Calculated properties

- Hf3TiN4 in #221, +0.5% [111] uniaxial strain: PBE density of states within about 0.2 eV of the Fermi level 0.398 states/eV per atom, energy relative to the unstrained cell 0.199 meV/atom, uniaxial stress, positive in tension 1.556 GPa
- ScBiFe2O6 in #12: MACE-MPA-0 (machine-learned potential) bulk modulus 140 GPa
- HgCd2S2Se in #156: MS2 volume 26.6 Å³ per atom
- Ca2LaRuO6 in #148: PBEsol (remark: not the ground state) formation energy -2.43 eV per atom